Computed values

orthorhombic Hf<sub>2</sub>SnBaO<sub>6</sub> (space group Pmm2) (biaxial ε<sub>∥</sub> = -0.8%, (001) plane) was studied in DFT (r2SCAN), where its volume equals 14 Å³ per atom.